First-principles data

W substituting for Si at the (112)[1-10] symmetric tilt grain boundary in C11b MoSi2, substituting on the most open Si site, one solute atom per 0.82 nm² / DFT (r2SCAN) (remark: not checked against measurements) / segregation energy from a substitutional site in bulk MoSi2 (negative if bound) -1.12 eV
S in place of Si at the MoSi2(110) (tetragonal) / TiN(111) (Ti-terminated) coincidence interface, substituting on the most open Si site, one solute atom per 0.71 nm², matched at 4:9 surface cells, rotated by 0.1°, TiN strained by 0.9% and 0.6% / DFT (r2SCAN) (remark: not checked against measurements; an idealized interface, with no sites tried inside the TiN) / segregation energy from a substitutional site in bulk MoSi2 (negative if bound) -0.74 eV